Calculated properties

Compound  Symmetry  System  Functional  Workfunction [eV]
SnVO4  No. 65  (021) slab  r²SCAN  4.81